Crystal, Symmetry, Case, Theory, Remark, Result
h-BN, #194, "N-B pair (N_B–B_N), at the measured lattice, charge +1, spin 1/2, about Cs symmetry, nucleus: N with 1 N at 1.34 Å and 2 B at 1.38 to 1.55 Å, part of the defect, 1.34 Å from the atom with the most spin", r²SCAN on HSE06 geometries, in a test radical the isotropic part was over 25% off the all-electron value, isotropic ¹⁴N hyperfine coupling a 17.1 MHz; axial ¹⁴N hyperfine coupling b (A∥ = a + 2b) 16.2 MHz
wurtzite GaN, -, "Cd-Ca pair (Cd_Ga–Ca_Ga), charge -1, spin 1/2, about Cs symmetry, nucleus: N with 4 Ga at 1.93 to 1.96 Å, 2.91 Å from the atom with the most spin, mean of 2 alike", DD-PBE0 on HSE06 geometries, -, isotropic ¹⁴N hyperfine coupling a 2.32 MHz; axial ¹⁴N hyperfine coupling b (A∥ = a + 2b) 2.25 MHz; quadrupole coupling eQVzz/h of ¹⁴N 0.30 MHz; net spin on the atom (in its Voronoi cell) 0.038 electrons
2H-AlN, -, "Sb on the N site (Sb_N), charge +1, spin 1/2, about C3v symmetry, nucleus: N with 4 Al at 1.87 to 1.92 Å, 3.29 Å from the atom with the most spin, mean of 3 alike", HSE06, -, isotropic ¹⁴N hyperfine coupling a 6.26 MHz; axial ¹⁴N hyperfine coupling b (A∥ = a + 2b) 1.98 MHz; quadrupole coupling eQVzz/h of ¹⁴N 0.44 MHz; field-gradient asymmetry η 0.38; net spin on the atom (in its Voronoi cell) 0.039 electrons; net s spin on the atom (in its PAW sphere) 0.003 electrons
β-Si3N4, #176, "P-Hf pair (P_Si–Hf_Si), charge 0, spin 1/2, about C1 symmetry, nucleus: N with 1 P at 1.57 Å, 1 Si at 1.72 Å and 1 Hf at 2.04 Å, 2.04 Å from the atom with the most spin", PBEsol on HSE06 geometries, this charge is never the stable one, isotropic ¹⁴N hyperfine coupling a 21.9 MHz; axial ¹⁴N hyperfine coupling b (A∥ = a + 2b) 0.71 MHz; quadrupole coupling eQVzz/h of ¹⁴N 2.33 MHz; net spin on the atom (in its Voronoi cell) 0.054 electrons